First-principles data

[r2SCAN and r2SCAN+rVV10] Ba6Te5S (C2/m): highest polar longitudinal frequency = 175 cm-1
[DFT (r2SCAN)] Tl3V5O14 (P31m): highest polar longitudinal frequency = 1050 cm-1
[r2SCAN and HSE06] BaVTeO6 (P-31c): highest polar longitudinal frequency = 723 cm-1
[PBEsol+U] AlRuO4 (P2_1/c): highest polar longitudinal frequency = 756 cm-1
[r2SCAN+U and HSE06] MoSb4O12 (I4/mmm): highest polar longitudinal frequency = 896 cm-1
[DFT (r2SCAN)] Cs3CdH5 (I4/mcm): highest polar longitudinal frequency = 1364 cm-1
[r2SCAN and HSE06] MnCr2Se2S2 (F-43m): highest polar longitudinal frequency = 348 cm-1
[r2SCAN+U and HSE06] Mn3SiS2F6 (C2): highest polar longitudinal frequency = 798 cm-1
[DFT (r2SCAN)] K2Al2O3F2 (C2/m): highest polar longitudinal frequency = 1022 cm-1
[r2SCAN+U and HSE06] Ti3V2W(PO4)6 (R3): highest polar longitudinal frequency = 1224 cm-1
[DFT (r2SCAN)] Mg2(BO3)F (Pnma): highest polar longitudinal frequency = 1466 cm-1
[r2SCAN and r2SCAN+rVV10] Sr3CaSe4 (P4/mmm): highest polar longitudinal frequency = 234 cm-1